compound & theory & remark & Hirshfeld charge on the Pt in the product [e] \\
\hline
the gas-phase oxidative addition Pt(CH3)2(CO)2 + CH4 → PtH(CH3)3(CO)2 & ωB97X-D3(BJ) & the path may end in a higher isomer of the product & 0.41 \\
gas-phase oxidative addition of HBr to Pt(CH3)2(CO) to form PtH(CH3)2Br(CO) & ωB97X-D3(BJ) & a species has a lower, rearranged form & 0.39 \\